According to DFT-r2SCAN, ordered K1.5Na0.5PO3F [P-3m1] has a F 2p PDOS per atom integrated over occupied states of 5.6 and a F 2p-band center vs. VBM (occupied states) of -5.53 eV.
At the r2SCAN+rVV10 level, Mo1 Se10 Ta4 [R3m] shows a Ta 5d PDOS per atom integrated over occupied states of 3.9, a Mo 4d PDOS per atom integrated over occupied states of 5.2, an occupied Mo 4d band center relative to the Fermi level of -2.86 eV, a Se 4p PDOS per atom integrated over occupied states of 4.3 and an occupied Se 4p band center relative to the Fermi level of -3.21 eV.